First-principles data

Task: estimate the r²SCAN+rVV10 result for a surface Ge atom (bonded to H, Si and Ge, and to S of the adsorbate; 0.1 Å below the adsorbate-free surface's top heavy atom) beside reacted SF4 (split into F3S (on Ge) and F (on Si)) on Si0.5Ge0.5(100)-(2×1), with one H on each dimer atom (coverage 0.82 per nm²) (remark: one random arrangement of the alloy; other products may be lower).
Answer: Ge–H bond length 1.55 angstrom, Ge–Si bond length 2.40 angstrom, Ge-Ge bond distance 2.42 angstrom and distance from surface Ge to the bonded S atom of the adsorbate 2.33 angstrom